First-principles data

At the r2SCAN+rVV10 level, OH2 on Se's site in free-standing monolayer 2H-WSe2 (remark: such values missed their lab check) shows a charge-state transition level (+/2+) referenced to the VBM of 0.04 eV, a charge-state transition level (+/2+) under the CBM of 1.66 eV and a (+2/+1) transition level referenced to vacuum of -5.30 eV.
At the r2SCAN level, the point defect N_i in bixbyite In2O3 (#206) (total magnetic moment 1 μB for q = +4 and 0 μB for q = +3, metastable configuration at q = +3) (remark: the same atoms are lower as another defect; one charge would lose its carrier to a band; the host itself traps this carrier about as well; this method missed its lab check) shows a charge-state transition level (3+/4+) referenced to the VBM of -0.40 eV and a charge-state transition level (3+/4+) under the CBM of 2.07 eV.
According to r2SCAN+rVV10 with HSE06 band edges, the point defect Mn_Mg in ordered Mg0.5Zn0.5Se (#115) (ordered alloy) (remark: less sure for a partly filled d or f shell; the host's gap may be too narrow; this method missed its lab check) has a charge-state transition level (0/+) referenced to the VBM of 0.34 eV and a charge-state transition level (0/+) under the CBM of 2.60 eV.
At the HSE06 level, the point defect Pd_i in ordered Mg0.5Zn0.5O (#26) (ordered alloy) (remark: a lower state may be missing; less sure for a partly filled d or f shell; the host's gap may be too narrow; this method missed its lab check) shows a charge-state transition level (2+/3+) referenced to the VBM of 0.32 eV, a charge-state transition level (2+/3+) under the CBM of 3.54 eV, a charge-state transition level (+/2+) referenced to the VBM of 1.31 eV, a charge-state transition level (+/2+) under the CBM of 2.55 eV, a charge-state transition level (0/+) referenced to the VBM of 2.17 eV and a charge-state transition level (0/+) under the CBM of 1.70 eV.
At the HSE06 level, the V_O–Nb_Zr complex in monoclinic ZrO2 (minimum-energy configuration at every charge state) (remark: not checked against measurements) shows a charge-state transition level (-/0) referenced to the VBM of 4.58 eV, a linear pressure coefficient of ε(0/-1) − E_VBM of 16 meV/GPa and a linear pressure coefficient of E_CBM − ε(0/-1) of -19 meV/GPa.
According to DD-RSH-CAM, the point defect P_Se in rhombohedral Bi2Se3 (Wyckoff 6c, CN = 3 (Bi), d_avg = 2.85 Å) (remark: spin-orbit coupling matters here, and is left out; a charge may not be stable; an unsure finite-size correction; this method missed its lab check) has a charge-state transition level (-/5+) referenced to the VBM of 0.21 eV and a charge-state transition level (-/5+) under the CBM of 0.54 eV.
At the DD-RSH-CAM level, the point defect Ar_i in ordered In0.25Al0.75P (#215) (ordered alloy) (remark: the carriers may be the host's own; a lower state may be missing; this method missed its lab check) shows a charge-state transition level (0/2+) referenced to the VBM of 0.83 eV and a charge-state transition level (0/2+) under the CBM of 1.72 eV.
At the r2SCAN level, F on O's site next to Hf on Si's site in α-quartz SiO2 (P3221) (net spin 0 μB at charge +1 and 1 μB at charge 0, in a metastable form at charge +1) (remark: it has rearranged away from the named sites; one charge is never the lowest (negative U); this method missed its lab check) shows a charge-state transition level (0/+) referenced to the VBM of 4.58 eV and a charge-state transition level (0/+) under the CBM of 2.03 eV.
At the DD-r2SCAN level, Zn on Ga's site next to a vacancy of Ga in zinc-blende GaAs (F-43m) (net spin 0 μB at charge -2 and 1 μB at charge -3) (remark: the same atoms are lower as another defect; the spin is unsure; the pair isn't bound at some charges) shows a charge-state transition level (3-/2-) referenced to the VBM of 0.56 eV and a charge-state transition level (3-/2-) under the CBM of 0.78 eV.
According to HISS, the point defect Fe_i in monoclinic HfO2 (total magnetic moment 4 μB for q = +2 and 3 μB for q = +1) (remark: this method missed its lab check) has a charge-state transition level (+/2+) referenced to the VBM of 4.09 eV and a charge-state transition level (+/2+) under the CBM of 2.48 eV.
According to r2SCAN+rVV10 with HSE06 band edges + a hydrogenic model with r2SCAN's band mass, the point defect Cl_Te in BiSbTe3 (#10) (ordered alloy, 1e site, 2 Sb + 4 Bi neighbours at a mean 3.23 Å) (remark: an unsure finite-size correction; spin-orbit coupling matters here, and is left out; this method missed its lab check) has a charge-state transition level (0/+) referenced to the VBM of 0.60 eV and a charge-state transition level (0/+) under the CBM of 0.00 eV.
At the r2SCAN with HSE06 band edges level, the point defect Au_i in ordered Hf0.5Zr0.5O2 (#65) (remark: a lower state may be missing; spin-orbit coupling matters here, and is left out; less sure for a partly filled d or f shell; the carriers may be the host's own; the host's gap may be too narrow) shows a charge-state transition level (+/3+) referenced to the VBM of 1.77 eV, a charge-state transition level (+/3+) under the CBM of 3.53 eV, a charge-state transition level (-/+) referenced to the VBM of 3.61 eV and a charge-state transition level (-/+) under the CBM of 1.69 eV.